First-principles data

Compound & Case & Method & Remark & Result \\
\hline
Si(100)-(2×1):H with one H on each dimer atom & etch step (*Si)2SiF2 + F(g) → (*Si)SiF3 + *Si• (F• breaking the Si-Si back bond; once the site has reacted with 1 HF), 1.18 nm² supercell & r2SCAN+rVV10 & this method missed its lab check on barriers; no saddle was found; semilocal DFT tends to lower or remove radicals' barriers; the path was followed in a higher electronic state & activation barrier from the start of the path 0.00 eV \\
otherwise clean Si(001)-2×1, with its top layer of Ge & reaction SiH2Cl* → SiHCl* + H* (decomposition of an adsorbed fragment; the group's H moves to a surface Ge atom that is three or more bonds from its site, and its Si atom bonds to a surface Ge atom that is three or more bonds from its site) at the two atoms of one dimer (Ge-SiH2Cl and Ge-Cl), 2.36 nm² cell & HSE06-D3(BJ)//r2SCAN+rVV10 & r2SCAN+rVV10 missed its lab check on barriers; a lower path may exist; a state with two lone dangling bonds may have a lower, spin-polarized form & activation energy 2.22 eV \\
α-cristobalite SiO2(101) with single silanols (one OH per surface Si) at 4.9 per nm² & reaction Y-O-H* + HfCl4 → Y-O-HfCl3* + HCl (next cycle's ligand exchange; following O-H* + YCp3 → O-Y(C5H5)2* + CpH and then O-Y(C5H5)2* + H2O → O-Y(C5H5)(OH)* + CpH and then O-Y(C5H5)(OH)* + H2O → O-Y(OH)2* + CpH; the grafted Y is bonded to three O and one OH of the surface), 1.63 nm² supercell & r2SCAN+rVV10 & this method missed its lab check on barriers; a surface group had already gained or lost an atom, unlike in the equation; no saddle was found; the starting fragment isn't quite the equation's & activation energy from the adsorbed state 1.96 eV \\
Cl-terminated Si(001)-(2×1) with one subsurface P atom directly below the reaction site & reaction H2(g) + Cl* → H* + HCl(g) (exchange with a surface group; the two bonds swap partners) at a surface Si atom, 2.36 nm² supercell & r2SCAN+rVV10 & not checked against measurements & activation energy from the adsorbed state 1.97 eV; ETS − E(separated reactants) 1.95 eV; Ea,rev (from adsorbed products) 1.32 eV \\
clean Ru(0001) & reaction Hf(OiPr)4 → Hf(OiPr)3* + OiPr* (Hf(OiPr)4 = tetraisopropoxohafnium), surface cell area 1.57 nm² & rev-vdW-DF2//r2SCAN+rVV10 & r2SCAN+rVV10 missed its lab check on barriers; the saddle may be that of another motion & activation barrier from the adsorbed state 0.53 eV; energy of the transition state with respect to the separated reactants -2.18 eV \\
β-Si3N4(0001) surface with 6.0 F atoms and 6.0 NH groups per nm² & etch step (*N)2SiF2 + HF(g) → (*N)SiF3 + *NH (HF breaking the Si-N back bond; once the site has reacted with 1 HF; the site also has a dative bond to *NH2), cell area 1.50 nm² & r2SCAN+rVV10 & this method missed its lab check on barriers; a lower adsorbed state, with the proton already passed, may exist & activation energy from the adsorbed state 0.96 eV \\
clean Pt(111) & reaction Ru(dmbd)(CO)3 → C9H9O3Ru* + H* (by C-H scission; Ru(dmbd)(CO)3 = tricarbonyl(2,3-dimethylbutadiene)ruthenium), surface cell area 1.07 nm² & rev-vdW-DF2//r2SCAN+rVV10 & r2SCAN+rVV10 missed its lab check on barriers; its electronic state is in doubt; the adsorbed molecule has a nearly broken bond & activation barrier from the adsorbed state 0.56 eV \\
amorphous Ta2O5 surface bearing 4.7 OH groups per nm² & reaction C2H3O2* + H2O → AcOH + OH* at a full inhibitor layer of acetic acid (bound by AcOH + OH* → C2H3O2* + H2O; 3.9 per nm²), surface cell area 1.27 nm² & optB88-vdW//r2SCAN+rVV10 & r2SCAN+rVV10 missed its lab check on layers' densities and losses; includes a rearrangement of the surface; one patch of a glass that a learned potential made; the reference surface relaxed to a lower form; the slab has a lower form & activation barrier from the adsorbed state 0.18 eV \\